Calculated properties

When Rh4Bi4Se3S in R3 (-0.8% strain applied along the [11-20] axis) is calculated with optB88-vdW, the computed smallest valence-to-conduction band gap at the same k-point is 0.705 eV.